Simulation summary

Ni2AuCu (110) surface [P4mm, No. 99], 7.7 Å film; HSE06 hybrid DFT; N(E) within ~0.2 eV of EF 0.217 states/eV per atom; spin polarisation near the Fermi level -7.45 %; maximum site-projected spin moment 1.004 μ_B
Mg5In6Al (001) surface [Immm, No. 71], 20.4 Å film; r2SCAN meta-GGA; N(E) within ~0.2 eV of EF 0.389 states/eV per atom
VNi2Al [Fm-3m], (110) surface, 4.1 Å film; mBEEF; N(E) within ~0.2 eV of EF 0.826 states/eV per atom
CaPtP (11-20) surface [P-6m2, No. 187], 16.1 Å film; HISS; N(E) within ~0.2 eV of EF 0.326 states/eV per atom
MnB [Cmcm], (100) surface, 8.7 Å film; HSE06 hybrid DFT; N(E) within ~0.2 eV of EF 0.283 states/eV per atom; spin polarisation near the Fermi level 20.81 %; maximum site-projected spin moment 3.780 μ_B
HfZrVS6 [Cm, No. 8], isolated sheet, 2 layers; DFT-LDA; N(E) within ~0.2 eV of EF 0.492 states/eV per atom; spin polarisation near the Fermi level 98.61 %; maximum site-projected spin moment 0.994 μ_B
Sn5Se6 (010) surface [C2/m, No. 12], 18.4 Å film; r2SCAN meta-GGA; N(E) within ~0.2 eV of EF 0.205 states/eV per atom
Zr2AuGe2 [P4/mbm], (100) surface, 6.8 Å film; MS1; N(E) within ~0.2 eV of EF 0.744 states/eV per atom